r²SCAN+D3(BJ) gives AgAuI4 (C2/m) a ⟨d⟩ from the I site to its 2 NNs of 2.768 Å.